Within DD-PBE0 on HSE06 geometries, a vacancy–B defect pair (v_Ga–B_Ga) in GaN (charge -2, spin 1/2, about C1 symmetry, nucleus: Ga with 4 N at 1.93 to 1.99 Å, 4.36 Å from the atom with the most spin) (remark: the isotropic part lacks core polarization) is found to have an isotropic hf interaction constant a of ⁶⁹Ga of 38.4 MHz and a dipolar hyperfine coupling T(⁶⁹Ga) (A∥ = A_iso + 2T) of 6.88 MHz.